According to HSE06, ordered Ba0.25Sr0.75O (Cmmm, no. 65) has a calculated smallest direct band-gap energy Eg,dir of 4.16 eV and a calculated band gap with SOC of 4.11 eV.